{"formula": "rock-salt MgO", "case": "Li-B pair (Li_Mg–B_Mg), defect charge 0, Cs point symmetry", "xc": "PBEsol at r²SCAN's lattice", "mean distance from B to 3 O neighbours (for the defect's B) [Å]": 1.412, "mean distance from Li to 2 O neighbours (for the defect's Li) [Å]": 1.992}